Computed values

crystal, system, theory, remark, isotropic part of the ²⁹Si hyperfine tensor [MHz], anisotropic ²⁹Si hyperfine constant b (A∥ = a + 2b) [MHz]
elemental silicon-I, "Sn_Si–Zn_Si center, charge -1, spin 1/2, about C3v symmetry, nucleus: Si with 4 Si at 2.35 to 2.36 Å, 3.91 Å from the atom with the most spin, mean of 3 alike", r2SCAN on HSE06 geometries, the isotropic part lacks core polarization, -17.4, -3.78